r²SCAN run on orthorhombic BaYNaSe3 (space group Cmcm) finished: heat of formation = -2.0 eV atom⁻¹
r²SCAN run on orthorhombic BaYCuTe2Se (space group Cmc21) finished: calculated direct band gap = 1.102 eV
r2SCAN+rVV10 run on monoclinic CrPd2O6 (space group C2/m), spins alternating (110) planes finished: net spin moment = 0.0 Bohr magnetons per atom
HSE run on LaAu4Pb3 (space group P4/mmm) finished: calculated band gap = 0.0 eV